formula; case; method; remark; result
the transition state of the gas-phase protolysis Ga(C2H5)3 + CH3SH → Ga(C2H5)2(CH3S) + C2H6; singlet path; ωB97X-D3(BJ); -; "length of the breaking Ga–C bond 2.17 angstrom; Ga–C Mayer BO (bond being broken) 0.63; length of the breaking H–S bond 1.59 angstrom; H–S Mayer BO (bond being broken) 0.55; forming Ga–S bond length 2.45 angstrom; MBO of the forming Ga–S bond 0.53"
bare GaN(10-10); ordered monolayer of the carboxylic acid C9H18O2 (R-COOH → RCOO* + H*, R = octyl, H* on a surface anion), 3.04 molecules per nm², 1 per cell; r²SCAN+rVV10 on rev-vdW-DF2 geometries; "this kind of calculation missed its lab check; such changes were mostly too negative"; coating-induced work function change Δφ from the vacuum level shift under flat-band conditions -1.25 eV